DFT results

| Formula | System | Functional | Remark | Result |
|---|---|---|---|---|
| otherwise H-covered Si(001)-2×1 | reaction AsH3(g) → AsH2* + H* (dissociative adsorption; AsH2 goes to the Si atom and H to the Ge atom) at the two atoms of one dimer (bare Si and bare Ge), 2.36 nm² cell | rev-vdW-DF2//r2SCAN+rVV10 | r2SCAN+rVV10 missed its lab check on barriers | activation barrier (from the adsorbed state) 0.58 eV; transition-state energy (relative to the separated reactants) -0.19 eV; reverse barrier 1.77 eV |
| bare Rh(111) surface | reaction aniline → C6H6N* + H* (by C-H scission), A = 0.99 nm² per cell | r2SCAN+rVV10 | this method missed its lab check on barriers; r2SCAN+rVV10's magnetism here may be an artefact | activation barrier (from the adsorbed state) 1.19 eV; transition-state energy (relative to the separated reactants) -2.06 eV |
| 2×1 reconstruction of the clean Ge(001) surface | reaction GeH4(g) → GeH3* + H* (dissociative adsorption) at neighbouring atoms of two dimers in one row (bare Ge and bare Ge), A = 2.56 nm² per surface cell | rev-vdW-DF2//r2SCAN+rVV10 | r2SCAN+rVV10 missed its lab check on barriers | activation barrier (from the adsorbed state) 0.60 eV; transition-state energy (relative to the separated reactants) 0.29 eV; reverse barrier 1.41 eV; overall barrier (largest rise from any state to a later one) 0.60 eV |
| α-cristobalite SiO2(101) with 4.9 single silanols per nm² | etch step (*O)SiF3 + CHF3(g) → *OCHF2 + SiF4(g) (CHF3 breaking the last Si-O back bond; once the site has reacted with 2 HF), 1.63 nm² cell | HSE06-D3(BJ)//r2SCAN+rVV10 with a ωB97M-V cluster correction | r2SCAN+rVV10 missed its lab check on barriers | activation barrier (from the adsorbed state) 2.61 eV; transition-state energy (relative to the separated reactants) 2.33 eV; reverse barrier (from the adsorbed products) 2.71 eV; overall barrier (largest rise from any state to a later one, desorption included) 2.61 eV |
| (001)-(2×1) surface of Si, clean away from the reaction site | reaction SiH3* → SiH2* + H* (decomposition of an adsorbed fragment; the group's H moves to a surface Si atom that is three or more bonds from its site, and its Si atom bonds to a surface Si atom that is two bonds from its site) at the two atoms of one dimer (Si-SiH3 and Si-H), A = 2.36 nm² per surface cell | r2SCAN+rVV10 | this method missed its lab check on barriers; a bare dimer is flat rather than buckled in some state; a spin crossing wasn't calculated | activation barrier 0.93 eV; reverse barrier 1.64 eV |
| β-Si3N4(0001) with 6.0 OH and 6.0 NH per nm² | reaction O-H* + Mo(NtBu)2(NMe2)2 → O-Mo(NtBu)2(NMe2)* + HNMe2 (Mo(NtBu)2(NMe2)2 = bis(tert-butylimido)bis(dimethylamido)molybdenum), 1.50 nm² cell | optB88-vdW//r2SCAN+rVV10 | r2SCAN+rVV10 missed its lab check on barriers; a lower path may exist; the saddle may be that of another motion; the slab has a lower form | activation barrier (from the adsorbed state) 0.01 eV; transition-state energy (relative to the separated reactants) -1.29 eV |
| F-terminated α-Al$_{2}$O$_{3}$(0001) (15.3 F/nm²) | ligand transfer F* + HCl → Cl* + HF, which hands Cl to a top Al atom (originally bonded to 3 O and 3 F), surface area of 1.37 nm² per cell | HSE06-D3(BJ)//r2SCAN+rVV10 | r2SCAN+rVV10 missed its lab check on barriers; a lower path may exist | activation barrier (from the adsorbed state) 3.28 eV; transition-state energy (relative to the separated reactants) 3.11 eV; reverse barrier (from the adsorbed products) 2.27 eV; overall barrier (largest rise from any state to a later one, desorption included) 3.28 eV |
| pristine (100) surface of TiN | reaction WCl5 → WCl4* + Cl*, A = 1.16 nm² per cell | rev-vdW-DF2//r2SCAN+rVV10 | r2SCAN+rVV10 missed its lab check on barriers; its electronic state is in doubt | activation barrier (from the adsorbed state) 0.92 eV; transition-state energy (relative to the separated reactants) -4.26 eV |
| H-terminated AlN(0001) apart from the reaction site | reaction Mg(C5H5)2(g) + NH2* → NH(MgC5H5)* + C5H6(g) (exchange with a surface group; the two bonds swap partners) at a surface Al atom, 0.75 ML H coverage, H on an adjacent Al, 1.00 nm² surface cell | rev-vdW-DF2//r2SCAN+rVV10 | not checked against measurements; the surface rearranged as it relaxed | activation barrier (from an intermediate) 1.71 eV; transition-state energy (relative to the separated reactants) 0.31 eV; reverse barrier (from an intermediate) 1.47 eV |
| monoclinic HfO$_{2}$(001) ALD starting surface with 7.6 bridging hydroxyls (OH) per nm² | reaction O-H* + (O)2HfCl2* → (O)3HfCl* + HCl (later ligand exchange; following O-H* + HfCl4 → O-HfCl3* + HCl and then O-H* + O-HfCl3* → (O)2HfCl2* + HCl; the grafted Hf is bonded to three O of the surface; one surface proton has also moved), A = 1.06 nm² per surface cell | r2SCAN+rVV10 | this method missed its lab check on barriers; may be largely strain; the saddle may be that of another motion | activation barrier 1.56 eV; reverse barrier (from an intermediate) 0.46 eV; overall barrier (largest rise from any state to a later one, desorption included) 1.88 eV |
| hydroxylated β-Ga2O3(010), with 5.8 terminal OH and 5.8 bridging OH per nm² | reaction O-H* + MoO2Cl2 → O-MoO2Cl* + HCl (first ligand exchange), 1.37 nm² cell | r2SCAN+rVV10 | this method missed its lab check on barriers; a higher saddle may lie on the way | activation barrier (from the adsorbed state) 0.92 eV; transition-state energy (relative to the separated reactants) -0.72 eV; reverse barrier (from the adsorbed products) 0.63 eV |